First-principles data

1. SrGa2S2Se2 (No. 66): DFT (PBEsol) bulk modulus 36 GPa